Simulation summary

r2SCAN meta-GGA predicts that Ag_Al at the (101)[010] symmetric tilt grain boundary in θ-CuAl2 (substitutional at the most open Al site, one solute per 0.92 nm²) (remark: not checked against measurements; a lower structure of the clean boundary exists) has an energy of the segregated solute minus that of the solute on a substitutional site in bulk CuAl2 of -0.26 eV.